According to LAK on r2SCAN geometries, the 24 In atoms in a-InGaZnO4 (cooling rate 270 K/ps) (pristine, quenched model 4) (remark: such values missed their lab check, which had only other elements; a learned potential made the glass) has a mean absolute C_Q(¹¹⁵In) (all sites) of 198 MHz, a mean absolute ¹¹⁵In quadrupolar coupling constant C_Q over the 11 sites coordinated by 5 O atoms of 215 MHz and a mean absolute ¹¹⁵In quadrupolar coupling constant C_Q over the 12 sites coordinated by 6 O atoms of 190 MHz.
At the RPBE//r2SCAN+rVV10 level, the etch step (*O)2HfF2 + HCl(g) → (*O)HfClF2···*OH (HCl adding across the Hf-O back bond; once the site has reacted with 1 HF; Hf in place of the reacting Si atom; the site also has a dative bond to *OH) on α-cristobalite SiO2(101) with 4.9 single silanols per nm² (1.63 nm² cell) (remark: r2SCAN+rVV10 missed its lab check on barriers) shows an activation energy Ea with respect to the adsorbed reactant state of 0.22 eV, an E(TS) − E(separated reactants) of 0.26 eV, a reverse activation energy of 0.32 eV and an overall reaction barrier, taken as the greatest climb from any state to one after it of 0.26 eV.